Calculations on LiVN₂F₄ (I4̄) with DFT (r2SCAN) yield a magnetization M of 0.00 μ_B/atom.
Calculations on PmAu₄Zn₂ (I4/mmm) with DFT (r2SCAN) (remark: 4f moments left out) yield a magnetization M of 0.00 μ_B/atom.